compound & case & method & remark & shortest bond length W-F [Å] & longest bond length W-F [Å] & bond length W-O (to the surface) [Å] & height above the adsorbate-free surface's top heavy atom [Å] \\
\hline
amorphous HfO$_2$ with a surface fluorine density of 6.7 nm⁻² & W atom (bonded to 6 F, and to O of the surface) of intact adsorbed WF6, adsorbed at an areal density of 0.84/nm² & r2SCAN+rVV10 & one small patch, and a learned potential made the glass; the surface is metastable, as it has a lower form; a bond of the surface opens & 1.83 & 2.11 & 1.80 & -0.9 \\